First-principles data

Crystal & Symmetry & Functional & Energy of formation [eV/atom] \\
\hline
La₂NBrCl₂ & No. 15 & r²SCAN & -2.42 \\
MgBe2Cl6 & C2 & r2SCAN+rVV10 & -1.82 \\
HgCrO₄ (mercuric chromate) & No. 15 & r2SCAN+rVV10 & -1.34 \\
SbSeBr (antimony selenobromide) & No. 62 & r2SCAN+D4 & -0.49 \\
ScFeGa₅ & No. 123 & r²SCAN & -0.36 \\
Y₅Ac₄Rh₃Au₃ & No. 146 & r²SCAN & -0.69 \\
NaMg2Sn2 & P-3m1 & r²SCAN & -0.06 \\
KNa₂PO₄ & No. 31 & r2SCAN+rVV10 & -2.41 \\